Compound & System & Method & Remark & Result \\
\hline
clean (110)-oriented RuAl surface & surface Ru atom (bonded to H, 6 Al and 4 Ru, and to C of the adsorbate; 0.1 Å above the adsorbate-free surface's top heavy atom; one of 3 alike) beside reacted (benzene)(1,3-cyclohexadiene)ruthenium (split into C12H13Ru (on Al and Ru) and H (on Ru)), adsorbed at an areal density of 1.00/nm² & r2SCAN+rVV10 & other products may be lower & bond length Ru-H 1.81 Å; shortest bond length Ru-Al 2.57 Å; longest bond length Ru-Al 2.72 Å; shortest bond length Ru-Ru 2.95 Å; longest bond length Ru-Ru 3.10 Å; bond length Ru-C (to the adsorbate) 2.08 Å \\
bare (0001)-oriented ruthenium surface & surface Ru atom (bonded to H and 9 Ru, and to C of the adsorbate; 0.1 Å above the adsorbate-free surface's top heavy atom) beside the adsorbed product of the step OMe* → H2C=O* + H* (earlier: OMe is adsorbed alone), adsorbed at an areal density of 0.99/nm² & r2SCAN+rVV10 & the product may have lower forms & bond length Ru-H 1.82 Å; shortest bond length Ru-Ru 2.65 Å; longest bond length Ru-Ru 2.74 Å; bond length Ru-C (to the adsorbate) 2.12 Å \\